First-principles data

| Formula | Space group | Method | Computed band gap [eV] |
|---|---|---|---|
| Li2Nb4O11 | No. 12 | HSE06 | 4.12 |